{"compound": "underdense amorphous InGaZnO4 of density 5.53 g/cm³", "system": "O atom (neighbours Ga at 1.85 Å (which has 4 O), Ga at 1.87 Å (4 O), Zn at 1.96 Å (4 O)), defect-free, quenched sample 4, 1 eV broadening, energy scale calibrated to ZnO's measured peak", "method": "r2SCAN with a full core hole", "remark": "such values missed their lab check; a learned potential made the glass", "onset of the O K-edge absorption (where the cross-section reaches 0.25 Mb) [eV]": 532.56, "centroid of the O K-edge absorption (over 528 to 548 eV) [eV]": 538.84, "peak energy of the O K-edge absorption (1st of 2 peaks) [eV]": 535.9, "peak energy of the O K-edge absorption (2nd of 2 peaks) [eV]": 541.0}